Calculated properties

formula & space group & system & method & remark & result \\
\hline
aqueous-phase rupture of the Si–Ge linkage in SiH(OH)$_2$-GeH$_3$, a cluster mimicking SiGe, by HF$_2$⁻ in the presence of NH$_4$⁺ & - & 3 extra explicit H2O, [preassociated etchant] = 1 M, associative mechanism & ωB97M-V/SMD//B3LYP-D4 & this method missed its lab check & E$_{elec}$(PC) rel. to isolated reactants -151.1 kJ mol⁻¹ \\
aqueous conversion of [Pb(CH2N5)2(H2O)3] (roughly square pyramidal, singlet, ligand bound by 2 ring N) to [Pb(CH2N5)(CH3N5)(OH)] (trigonal pyramidal, singlet, ligand bound by 2 ring N, protonated at ring N) & - & balanced by liquid water; ligand, in any protonation state: 5-aminotetrazolate & PBE0-D3(BJ)/SMD//B3LYP-D4 with no outer waters & not checked against measurements & ΔG°(25 °C) -4.1 kJ mol⁻¹ \\
wurtzite aluminum nitride & No. 186 & Hf$_{Al}$-S$_{N}$ pair, charge 0, spin 1, about C3v symmetry, nucleus: S with 3 Al at 2.19 Å and 1 Hf at 2.40 Å, part of the defect, 2.4 Å from the atom with the most spin & HSE06 hybrid DFT & the isotropic part lacks core polarization & smallest-magnitude principal value of the ³³S hyperfine tensor -13.2 MHz; ³³S A-tensor eigenvalue with the middle absolute value -13.2 MHz; ³³S principal hyperfine coupling constant of largest magnitude -15.0 MHz \\
polar orthorhombic (Pca21) ZrO2 with Ga on 3.12% of the cation sites and V on 3.12% of the cation sites & - & stress-free, one quasi-random Zr30GaVO64 cell & GGA-PBEsol & not checked against measurements & average ion-clamped dielectric constant ε$_∞$ 5.61 \\
reaction Ir(Me-amd)(CO)2* → Ir(CO)2* + Me-amd* on Ir(111) precovered with 11.2 Al per nm² & - & 1.61 nm² cell, Me-amd: N,N'-dimethylacetamidinate & harmonic transition-state theory on rev-vdW-DF2 & this method missed its lab check on clean surfaces' barriers; the surface itself rearranges; an adsorbed state may be short-lived; the search may have missed a lower arrangement of the layer; may be too fast, as any rise to the separated fragments isn't counted & log10 of the forward rate constant in s⁻¹ at 200 °C 12.0; log10 of the forward rate constant in s⁻¹ at 300 °C 12.3; log10 of the forward rate constant in s⁻¹ at 400 °C 12.4 \\
glassy Na$_2$Si$_2$O$_5$ & - & reaction Na-O + NH3 → Na-NH2 + H-O of one molecule with one Na-O bond, one representative site: d(Na–O) = 2.28 Å, attacked Na neighbors 5 O, leaving O neighbors 1 Si + 3 Na, ∠Na–O–X = 86°, 99°, 134° from this bond & PBE0-D3(BJ) on r2SCAN+rVV10 geometries & not checked against measurements; a learned potential made the glass; other bonds change too; the search is unsure in glasses with a metal; includes a lasting rearrangement of the glass & pre-reactive complex energy relative to the separated reactants (free molecule and empty glass) 0.08 eV \\
monoclinic hafnium oxide & - & Ca$_{Hf}$-Sn$_{Hf}$ pair, charge -1, spin 1/2, about C1 symmetry, nucleus: Hf with 7 O at 2.03 to 2.28 Å, 3.84 Å from the atom with the most spin & DD-PBE0 on HSE06 geometries & this charge is never the stable one; the isotropic part lacks core polarization & A$_{iso}$(¹⁷⁷Hf) -3.20 MHz; ¹⁷⁷Hf dipolar HFC A$_{dip}$ (A∥ = A$_{iso}$ + 2A_dip) 1.79 MHz \\
iridium monosilicide & No. 62 & MnP-type, b < a < c, (001)[010] shear, all other stress components relaxed & GGA-PBEsol & not checked against measurements & engineering shear strain γ at the ideal shear strength 12.1 % \\
Nb diffusion along the Σ11 (113)[1$\bar{1}$0] symmetric tilt grain boundary in fcc Rh & - & - & GGA-PBEsol & the same calculation in r2SCAN missed its lab check & Nb–V pair migration energy along [1$\bar{1}$0] (Rh sites) 1.04 eV; Nb–V pair migration energy along [33$\bar{2}$] (Rh sites) 2.07 eV \\
Si2H6 adsorbed on Ni/Si-terminated NiSi(111) precovered with 1.9 dmap per nm² & - & 1.54 nm² cell, dmap: 1-dimethylamino-2-propoxide & r2SCAN+rVV10//rev-vdW-DF2 & the same calculation in rev-vdW-DF2 missed its lab check on clean surfaces; an adsorbed state may be short-lived; the layer has a lower arrangement that the search missed; the clean surface's cell may differ in width & coverage-induced change in adsorption energy from the clean surface (positive if weaker) 0.04 eV \\
SiI$_4$/c-TaN(100), clean surface, distorted & - & coverage 0.65 × 10¹⁴ cm⁻², molecular state & r2SCAN+rVV10 & partly dissociated, with a bond stretched by over 18%; the thin slab distorts; the surface is metastable, as it has a lower form; at best metastable, as a reacted form is lower in r2SCAN+rVV10 & surface preparation energy (distortion to the adsorption geometry) 1.08 eV; deformation energy of the adsorbate 4.62 eV; adsorbate-surface interaction energy relative to the deformed fragments -10.88 eV; ΔE$_c$,nl on adsorption (nonlocal dispersion term) -0.97 eV; change in zero-point energy upon adsorption -0.01 eV; highest-frequency harmonic mode of the adsorbate 693 cm-1 \\
BaTiO$_3$ (perovskite, 8 f.u.) with Mg-for-Ti substitution (×1) and O vacancy (×1) & - & minimum-energy configuration among those sampled, fully optimized, Cm symmetry, a ≤ b ≤ c in pseudocubic notation & r2SCAN+rVV10 & this method missed its lab check; the cell is polar, so this may be a frozen ferroelectric's response & a-axis soft-mode frequency 129 cm-1; soft-mode frequency along the b axis 129 cm-1; wavenumber of the soft transverse optical phonon polarised along c 168 cm-1; relative weight of the soft mode in the phonon part of the permittivity (E ∥ a) 0.15; fraction of the b-axis ionic permittivity due to the soft mode 0.15; ratio of the soft-mode dielectric strength to the ionic permittivity along c 0.26 \\
Sn-substituted Pca2₁ HfO$_2$, 6.25% of cation sites & - & (111) film, -2% biaxial strain, one Hf$_{30}$Sn$_2$O$_{64}$ SQS, lowest-barrier unconstrained switching path found, 32 f.u. & r2SCAN meta-GGA & not checked against measurements & polarization switching barrier 28.6 meV per formula unit \\
the reaction HCHO* → CH2* + O* on Ru(0001) precovered with 2.5 acac per nm² & - & 1.59 nm² cell, acac: acetylacetonate & rev-vdW-DF2 & the barrier may be too high, as the path starts above the reactants' lowest state & C-O separation at the saddle point for the dissociating bond 1.82 Å; modulus of the imaginary harmonic frequency of the transition structure on a rigid slab 585 cm-1; net Bader charge of the adsorbate at the transition state -0.91 e; ZPE difference between transition state and initial state -0.10 eV \\
amorphous ternary oxide containing indium and zinc in a mole ratio of 1 to 2 & - & Zn atom (neighbours O at 1.91, 1.96, 2.01 and 2.01 Å; nearest metal In at 2.86 Å; 2.46 Å from the defect) at interstitial H (charge +1; as a hydroxyl; nearest metals Zn at 2.4 Å, Zn at 2.5 Å, Zn at 2.6 Å, In at 2.7 Å and Zn at 3.0 Å) & HSE06 on r2SCAN geometries & such values missed their lab check; a learned potential made the glass & zinc-67 quadrupolar coupling C_Q -17.8 MHz; asymmetry η$_Q$ of the quadrupole coupling tensor 0.80 \\
α-alumina & No. 167 & Mo$_{i}$, charge +2, spin 1, about S6 symmetry, nucleus: Mo with 6 O at 2.07 Å and 2 Al at 2.30 Å, part of the defect and with the most spin & DD-PBE0 on HSE06 geometries & not checked against measurements & quadrupole coupling constant e²qQ/h of ⁹⁵Mo 0.49 MHz \\
zinc-blende GaAs & F-43m & Zn on Ga's site next to a vacancy of As, charge -1, spin 1/2, about Cs symmetry, nucleus: Ga with 3 As at 2.49 Å, with the most spin & PBEsol on HSE06 geometries & this charge is never the stable one & net unpaired spin inside the atomic Voronoi polyhedron 0.330 electrons \\
H at a regular As–As bond near the interface of Al$_2$O$_3$ on In$_{0.5}$Ga$_{0.5}$As(001) with an As-terminated surface & - & In$_{0.5}$Ga$_{0.5}$As side of interface 2 with Al$_2$O$_3$ (lower In$_{0.5}$Ga$_{0.5}$As(001) face, As-terminated), distance 1.2 Å & HSE06 hybrid DFT & one site in one model; shallow levels aren't counted; the passivant doesn't stay bonded at the defect & sole stable charge state within the In$_{0.5}$Ga$_{0.5}$As band gap 1 e \\
otherwise H-covered 3C-SiC(001)-2×1 & - & reaction CH3Cl(g) → CH3* + Cl* (dissociative adsorption) at the two atoms of one dimer (bare Si and bare Si), 1.52 nm² cell & transition-state theory on rev-vdW-DF2//r2SCAN+rVV10 & r2SCAN+rVV10 missed its lab check on barriers & base-10 logarithm of the per-site rate (s⁻¹, per free site) of barrier crossing from the gas at 1 Torr and 1100 °C 3.9; base-10 logarithm of the per-site rate (s⁻¹, per free site) of barrier crossing from the gas at 1 Torr and 1350 °C 3.9; base-10 logarithm of the per-site rate (s⁻¹, per free site) of barrier crossing from the gas at 1 Torr and 1600 °C 4.0; log10 k (s⁻¹) for barrier crossing from the adsorbed state, 1100 °C 12.1; log10 k (s⁻¹) for barrier crossing from the adsorbed state, 1350 °C 12.4; log10 k (s⁻¹) for barrier crossing from the adsorbed state, 1600 °C 12.6 \\
(111)-oriented bixbyite In$_2$O$_3$ with a bare surface & - & Si atom (bonded to 2 N and 2 C) of intact adsorbed SiMe2(NMe2)2, adsorbed at a surface density of 0.56 × 10¹⁴ per cm² & r2SCAN ΔSCF on r2SCAN+rVV10 geometries & not checked against measurements & silicon 2p3/2 binding energy minus that of silicon bonded to 2 nitrogen and 2 carbon atoms in gaseous SiMe2(NMe2)2 1.14 eV; initial-state part of the Si 2p3/2 shift (relative to Si bonded to 2 N and 2 C in gaseous SiMe2(NMe2)2) 2.27 eV; final-state (screening) part of the Si 2p3/2 shift (relative to Si bonded to 2 N and 2 C in gaseous SiMe2(NMe2)2) -1.13 eV \\
hydroxylated m-ZrO$_2$($\bar{1}$11) with 4.5 bridging OH per nm² & - & reaction O-H* + HfCp(NMe2)3 → O-Hf(C5H5)(NMe2)2* + HNMe2 (first ligand exchange), cell area 1.33 nm² & rev-vdW-DF2//r2SCAN+rVV10 & not checked against measurements & ΔE from infinitely separated reactants to infinitely separated products -1.82 eV; reaction energy from separated reactants to separated products at the most favorable site found -1.87 eV; ΔE (separated reactants → adsorbed products, before desorption) -2.06 eV; energy required to desorb the gaseous product 0.24 eV \\
a-In–Ga–Zn–O with cation ratio In:Ga:Zn = 5:1:6 & - & Zn atom (neighbours O at 1.92, 1.97, 1.97 and 2.04 Å; nearest metal Zn at 2.67 Å; 3.81 Å from the defect) at interstitial H (charge +1; as a hydroxyl; nearest metals Ga at 2.4 Å, In at 2.6 Å, Zn at 2.9 Å, In at 3.1 Å and In at 3.2 Å) & HSE06 on r2SCAN geometries & such values missed their lab check; a learned potential made the glass & zinc-67 quadrupolar coupling C_Q 22.8 MHz; asymmetry η$_Q$ of the quadrupole coupling tensor 0.75 \\
HZO & No. 7 & Al$_{Hf}$-Y$_{Zr}$ pair, polar orthorhombic phase, Hf and Zr in alternate (001) planes, charge -1, spin 1/2, about C1 symmetry, nucleus: O with 1 Al at 1.93 Å, 1 Hf at 2.37 Å and 1 Y at 2.45 Å, with the most spin & r2SCAN on HSE06 geometries & this charge is never the stable one & C$_Q$(¹⁷O) -11.9 MHz; net unpaired spin inside the atomic Voronoi polyhedron 0.736 electrons \\
bare hexagonal La2O3(0001) & - & band of the rock of CH3 bonded to N (the 2nd highest in wavenumber of 4 such; 2 modes per cell) at the reacting site after the step SiMe3(NMe2) → SiMe3* + NMe2*, 1.2 nm² cell & GGA-PBEsol & not checked against measurements; the product may have lower forms; rough, from few k-points & integrated IR absorption intensity per cell, summed over both in-plane polarisations 16 km/mol \\
GaN(10$\bar{1}$0) passivated by one NH$_2$ on each outermost Ga and one H on each outermost N, with 6.1 HF per nm² adsorbed & - & removal of one surface atom as GaF3(g), 0.99 nm² supercell & rev-vdW-DF2//r2SCAN+rVV10 & not checked against measurements; an upper bound & ΔE$_{rem}$ (minimum over sites found, any ligands supplied by the surface) 4.45 eV \\
reaction AlH3(N(CH3)3)* → AlH2(N(CH3)3)* + H* on Al/Sc-terminated Al3Sc(111) precovered with 2.5 Me-amd per nm² & - & 2.03 nm² cell, Me-amd: N,N'-dimethylacetamidinate & rev-vdW-DF2 & the layer rearranges into a higher form than its reference, and a lower one may exist & Al-H separation at the saddle point for the dissociating bond 2.13 Å; modulus of the imaginary harmonic frequency of the transition structure on a rigid slab 443 cm-1; net Bader charge of the adsorbate at the transition state -0.72 e; ZPE difference between transition state and initial state -0.04 eV \\
InP & F-43m & ordered alloy with Be on 1 of 8 In sites, neutral In7BeP8 cell of symmetry F-43m, in shear on (111) along [11-2], other stresses relaxed & r2SCAN meta-GGA & - & separation of the beryllium–phosphorus neighbours most extended by the load when sheared to 0% strain 2.281 Å; separation of the beryllium–phosphorus neighbours most extended by the load when sheared to 1.4% strain 2.282 Å; separation of the beryllium–phosphorus neighbours most extended by the load when sheared to 3.5% strain 2.283 Å; separation of the beryllium–phosphorus neighbours most extended by the load when sheared to 7% strain 2.287 Å; separation of the beryllium–phosphorus neighbours most extended by the load when sheared to 10.5% strain 2.292 Å; separation of the beryllium–phosphorus neighbours most extended by the load when sheared to 14% strain 2.300 Å \\
isolated Au adatom at a close-packed step edge of W(110) & - & - & GGA-PBEsol & - & energy at the lower step edge relative to the terrace -0.385 eV \\
argutite (germanium dioxide) & - & As$_{Ge}$-V$_{Ge}$ pair, charge -2, spin 1/2, about C1 symmetry, nucleus: O with 2 Ge at 1.77 Å, 2.79 Å from the atom with the most spin & r2SCAN on HSE06 geometries & the sign means little, as η is near 1 & C$_Q$(¹⁷O) -6.58 MHz \\
gas-phase ion-pair formation e⁻ + WO2H(OiPr) → WO2(OiPr)⁺ + H⁻ + e⁻ & - & - & CCSD(T)//ωB97X-D3(BJ) & not checked against measurements; some of this molecule's thresholds have a large triples correction & thermochemical onset at 0 K 11.20 eV \\
a-In–Ga–Zn–O with cation ratio In:Ga:Zn = 3:1:1 & - & O atom (of a hydroxyl; neighbours Ga at 1.96 Å (which has 6 O), In at 2.14 Å (5 O); H at 0.981 Å; 0.98 Å from the defect) at an O vacancy holding two H (charge +2; as one H on metal and a hydroxyl; the missing O was bonded to 2 In and 1 Ga; nearest metals Ga at 1.7 Å, In at 2.3 Å, In at 2.9 Å, In at 3.3 Å and Zn at 3.4 Å) & LAK ΔSCF on r2SCAN geometries & a learned potential made the glass; includes a lasting rearrangement of the glass; without the cell's charged background, about 0.2 eV higher per unit of positive charge & O 1s core-level binding energy shift relative to the O average in the defect-free film 1.74 eV \\
aqueous cleavage of the Si-O bond of Si(OH)3-OH by acetic acid & - & microsolvated by 3 extra waters, 1 mol/L etchant, associative route & ωB97M-V/SMD//B3LYP-D4 & this method missed its lab check; rough, as its top isn't a saddle & lg(k/s⁻¹) per bond from Eyring theory at 25 °C and c(etchant) = 1 mol/L 0.6; decimal logarithm of the second-order Eyring rate coefficient per bond in dm³ mol⁻¹ s⁻¹ at 25 °C and infinite dilution 0.6 \\